First-principles data

With GGA-PBEsol, we obtain for the band of the Si-H stretch of SiH bonded to three Si (2 modes per cell) at the reacting site before the step AsH3(g) → AsH2* + H* (at two bonded surface atoms (bare Si and bare Si)) on otherwise H-terminated Si(110) (A_cell = 1.3 nm²) (remark: not checked against measurements) an infrared intensity (per cell, field normal to the surface) of 16 km/mol.

Calculations on the band of the O-H stretch of OH bonded to Si (one mode per cell) at the reacting site after the step O-HfCl3* + NH3 → O-HfCl2(NH2)* + HCl (earlier: HfCl4 binds at O-H and loses Cl as HCl) on α-cristobalite SiO2(101) with 4.9 single silanols per nm² (1.6 nm² cell) with rev-vdW-DF2 (remark: not checked against measurements; the product may have lower forms) yield an infrared intensity (per cell, field normal to the surface) of 3.7 km/mol.